DFT results

Formula  System  Method  Remark  Common logarithm of the rate constant of the back reaction in s⁻¹ per site, at 300 °C and unit coverages
the reaction CH2* → CH* + H* on Al/Rh-terminated RhAl(110) precovered with 5.9 Al(CH3) per nm²  1.01 nm² cell  harmonic transition-state theory on optB88-vdW//rev-vdW-DF2  the same calculation in rev-vdW-DF2 missed its lab check on clean surfaces' barriers; an adsorbed state may be short-lived; the surface itself rearranges; only an estimate, as no saddle converged  5.5